compound & space group & theory & result & experimental value \\
\hline
TiO2(B) & C2/m, #12 & r²SCAN & strongest Raman line 126 cm-1; strongest Raman line percent of area 14; strongest Raman line efficiency 790 ×10⁻⁹ per cm per sr; total Raman efficiency 5700 ×10⁻⁹ per cm per sr; mean electronic permittivity 5.53 & TiO2 (rutile, P42/mnm): electronic permittivity = 7.37 (weighted mean over directions) \\
monoclinic ZnSiO3 pyroxene & - & r²SCAN & strongest Raman line 306 cm-1; strongest Raman line percent of area 19; strongest Raman line efficiency 23 ×10⁻⁹ per cm per sr; total Raman efficiency 120 ×10⁻⁹ per cm per sr; mean electronic permittivity 3.05 & - \\
h-InTbO3 & - & r²SCAN & strongest Raman line 607 cm-1; strongest Raman line percent of area 42; strongest Raman line efficiency 170 ×10⁻⁹ per cm per sr; total Raman efficiency 420 ×10⁻⁹ per cm per sr; mean electronic permittivity 4.10 & - \\
half-Heusler RhHfSb & F-43m, #216 & r²SCAN & strongest Raman line 202 cm-1; strongest Raman line percent of area 56; strongest Raman line efficiency 3400 ×10⁻⁹ per cm per sr; total Raman efficiency 6000 ×10⁻⁹ per cm per sr; mean electronic permittivity 14.57 & - \\
Sc6WO12 & R-3 & r²SCAN & strongest Raman line 840 cm-1; strongest Raman line percent of area 23; strongest Raman line efficiency 240 ×10⁻⁹ per cm per sr; total Raman efficiency 1000 ×10⁻⁹ per cm per sr; mean electronic permittivity 4.82 & - \\
SrCa2Te3 & Immm & r²SCAN+rVV10 and r²SCAN & strongest Raman line 184 cm-1; strongest Raman line percent of area 45; strongest Raman line efficiency 10 ×10⁻⁹ per cm per sr; total Raman efficiency 22 ×10⁻⁹ per cm per sr; mean electronic permittivity 5.74 & - \\
CaSrNF & R3m, #160 & r²SCAN & strongest Raman line 281 cm-1; strongest Raman line percent of area 77; strongest Raman line efficiency 810 ×10⁻⁹ per cm per sr; total Raman efficiency 1100 ×10⁻⁹ per cm per sr; mean electronic permittivity 4.15 & - \\
SrP2 & P2_1/c, #14 & r²SCAN & strongest Raman line 116 cm-1; strongest Raman line percent of area 16; strongest Raman line efficiency 1900 ×10⁻⁹ per cm per sr; total Raman efficiency 12000 ×10⁻⁹ per cm per sr; mean electronic permittivity 8.49 & - \\
WYN3 & C2/c, #15 & r²SCAN & strongest Raman line 994 cm-1; strongest Raman line percent of area 35; strongest Raman line efficiency 1600 ×10⁻⁹ per cm per sr; total Raman efficiency 4600 ×10⁻⁹ per cm per sr; mean electronic permittivity 6.47 & - \\
Zr3PrF15 & R3m, #160 & r²SCAN & strongest Raman line 653 cm-1; strongest Raman line percent of area 29; strongest Raman line efficiency 16 ×10⁻⁹ per cm per sr; total Raman efficiency 55 ×10⁻⁹ per cm per sr; mean electronic permittivity 2.43 & - \\
Zn3In2Se6 & R3 & r²SCAN+rVV10 and r²SCAN & strongest Raman line 133 cm-1; strongest Raman line percent of area 30; strongest Raman line efficiency 2000 ×10⁻⁹ per cm per sr; total Raman efficiency 6500 ×10⁻⁹ per cm per sr; mean electronic permittivity 6.70 & - \\
Ga2Mg3S6 & R3, #146 & r²SCAN & strongest Raman line 163 cm-1; strongest Raman line percent of area 47; strongest Raman line efficiency 330 ×10⁻⁹ per cm per sr; total Raman efficiency 690 ×10⁻⁹ per cm per sr; mean electronic permittivity 4.38 & - \\
Ba3W2O9 & R-3c & r²SCAN & strongest Raman line 860 cm-1; strongest Raman line percent of area 32; strongest Raman line efficiency 260 ×10⁻⁹ per cm per sr; total Raman efficiency 840 ×10⁻⁹ per cm per sr; mean electronic permittivity 3.91 & - \\
kotulskite (PdTe) & P63/mmc & r²SCAN & strongest Raman line 98 cm-1 & - \\
CaCu5-type YFe5 & P6/mmm & r²SCAN & strongest Raman line 161 cm-1 & - \\
V3AlO9 & C2/c, #15 & r²SCAN & strongest Raman line 1018 cm-1; strongest Raman line percent of area 45; strongest Raman line efficiency 630 ×10⁻⁹ per cm per sr; total Raman efficiency 1400 ×10⁻⁹ per cm per sr; mean electronic permittivity 3.71 & - \\